Computed values

- NaTlO2 (I4_1/amd), (101) facet, 4.3 Å film: HSE06 hybrid DFT ionization potential 5.46 eV